| crystal | space group | case | functional | result |
|---|---|---|---|---|
| Ti₅Te | Cmmm | neutral vacant Ti site (VTi) (site 2 of 3), 36-atom supercell | r²SCAN+rVV10 | density of states within about 0.4 eV of the Fermi level 1.183 states/eV per atom |
| KNa₂P (100) surface | Pmmn | 14.7 Å slab | DFT (LDA) | ionization energy 3.38 eV |